Computed values

Calculations on the recoil ejection of H from the surface of HF-modified H-Si(111) (originally one H on each top Si, 2.6 HF/nm² added) (PKA: H with 1 H–Si bond to the surface, depth from topmost atom: 1.44 Å, E_PKA = 3.88 eV, direction: outward normal, cell: 1.15 nm², temperature: 0 K, one trajectory) with r²SCAN molecular dynamics yield a greatest force pulling the H back of 2.93 eV/Å, a rise of the H at the greatest force of 0.62 Å, an angle of its flight from the normal (as the H comes clear) of 33 degrees, a kinetic energy of its lateral motion (as the H comes clear) of 0.07 eV, a kinetic energy of the slab (as the H comes clear) of 0.04 eV and a largest displacement in the slab (as the H comes clear) of 0.12 Å.
With r²SCAN molecular dynamics, we obtain for the recoil ejection of H from the surface of initially clean Ru(0001) surface with H at a coverage of 4.0 × 10¹⁴ cm⁻² (T = 0 K, cell area A = 0.76 nm², E_recoil = 3.101 eV, outward and ⊥ surface, outermost H bound to 3 substrate Ru atoms, single trajectory) a greatest force pulling the H back of 2.06 eV/Å, a rise of the H at the greatest force of 0.89 Å, an angle of its flight from the normal (as the H comes clear) of 2 degrees, a kinetic energy of its lateral motion (as the H comes clear) of 0.00 eV, a kinetic energy of the slab (as the H comes clear) of 0.01 eV and a largest displacement in the slab (as the H comes clear) of 0.01 Å.
With r²SCAN molecular dynamics, we obtain for the recoil ejection of H from the surface of α-cristobalite SiO2(101) with 2.4 OSiMe3 and 2.4 OH per nm² (T = 0 K, cell area A = 1.63 nm², E_recoil = 5.152 eV, outward and ⊥ surface, outermost H bound to 1 surface C, single trajectory) a greatest force pulling the H back of 4.49 eV/Å, a rise of the H at the greatest force of 0.44 Å, an angle of its flight from the normal (as the H comes clear) of 25 degrees, a kinetic energy of its lateral motion (as the H comes clear) of 0.05 eV, a kinetic energy of the slab (as the H comes clear) of 0.24 eV and a largest displacement in the slab (as the H comes clear) of 1.04 Å.